Crystal & Symmetry & Method & Result \\
\hline
LaOs$_3$Al$_2$ & P6/mmm, hexagonal & r2SCAN & ΔH$_f$ -0.26 eV per atom \\
Na$_2$LiNbO$_4$ & P2/c, monoclinic & r2SCAN & ion-clamped dielectric constant (r²SCAN) 3.42 \\
BaMg$_2$CoH$_7$ & P3m1, trigonal & r2SCAN+rVV10 & calculated E$_g$ 0.00 eV \\
KHoIn7 & P4/mmm & r2SCAN & ΔH$_f$ -0.31 eV per atom \\